DFT results

1. MnRh4Zn5 in C2/m: r2SCAN total magnetic moment per atom 0.00 μB per atom
2. CaY2Sc in P4/mmm: r2SCAN total magnetic moment per atom 0.00 μB per atom
3. CoIr₃ in Pmmm: r2SCAN total magnetic moment per atom 0.00 μB per atom
4. Cu₅Mn₂(PO₄)₄(OH)₂ in P1̄: r²SCAN+U total magnetic moment per atom 0.00 μB per atom